Calculated properties

compound; symmetry; case; functional; surface energy γ̄ (mean of top and bottom surfaces) [J/m²]; energy of occupied surface states above the valence band maximum [eV]; onset of empty surface states below the bulk CB edge [eV]; azimuthally averaged mean surface stress (tensile > 0) [N/m]
Sr8Bi4OF2; I4/mmm; (103) surface, ending in SrO over Sr and, on the other side, ending in Sr over F; r²SCAN+rVV10; 0.79; 0.23; 0.43; 0.1